Simulation summary

Crystal	Symmetry	Functional	Result
Pa2O4F	R-3m	DFT (r2SCAN)	number of 6d electrons per protactinium atom in filled states 1.4; occupied Pa 6d band centre relative to E_F -6.79 eV; number of 5f electrons per protactinium atom in filled states 1.6; occupied Pa 5f band centre relative to E_F -3.89 eV; number of 2p electrons per oxygen atom in filled states 4.6; occupied O 2p band centre relative to E_F -5.53 eV
Th2CeBa3P6	C2/m	hybrid DFT (HSE06)	calculated E_g 0.87 eV
C22H10Br2F4	P-1	r2SCAN+rVV10	conduction-band effective mass at 17° from the normal to the (001) plane 4.9 m_e; conduction-band effective mass at 19° to the b direction 16 m_e; electron mass in a direction 11° away from the perpendicular to the b–c plane 26 m_e
ScNiPdAu	I-4m2	DFT (r2SCAN)	L* value 79; a* coordinate in CIELAB color space -2; CIE b* 7; CIE 1976 a,b chroma 8
AlZn6Cu2	C2/m	DFT (r2SCAN)	R at λ = 450 nm 79 %; R at λ = 550 nm 83 %; R at λ = 633 nm 83 %; R at λ = 650 nm 83 %
Tl2Rb3CsF6	C2/m	DFT (r2SCAN)	electron effective mass for density of states calculations 1.1 m_e; effective DOS N_c (T = 300 K) 2.9e+19 cm^-3; gap to the next-higher conduction band 0.09 eV; m_h* 7.5 m_e; density-of-states mass m_d* for holes 13 m_e; effective density of states at the valence band edge at 300 K 1.1e+21 cm^-3
NiEuSrO2Br2	I4mm	r2SCAN+U	number of 5d electrons per europium atom in filled states 1.0; band center ε_5d − E_VBM of occupied Eu states -5.16 eV; number of 4f electrons per europium atom in filled states 6.9; band center ε_4f − E_VBM of occupied Eu states -0.11 eV; number of 3d electrons per nickel atom in filled states 8.3; band center ε_3d − E_VBM of occupied Ni states -5.08 eV
Ag5Te6	C2/m	r2SCAN+rVV10	Fermi-level density of states 0.56 per eV per atom
C11H9N3O2S	P21	r2SCAN+rVV10	B_0 12 GPa
Mo2KBr11	P-1	r2SCAN+U+rVV10	⟨q_Bader⟩(K) 0.87 e; ⟨q_Bader⟩(Mo) 1.74 e; ⟨q_Bader⟩(Br) -0.39 e
Pu3RbI8	R-3m	r2SCAN+rVV10	absolute value of the spin moment μ_S at the Pu site (SOC included) 5.26 μ_B; spin contribution to the total magnetic moment with SOC 16.60 μB per formula unit
ScCs3F6	P21/c	r2SCAN with spin–orbit coupling	valence-band spin splitting 0.00 meV; valence-band spin-splitting coefficient α 0.00 eV Å; conduction-band spin splitting Δ_c 0.00 meV; conduction band spin splitting parameter α_c 0.00 eV Å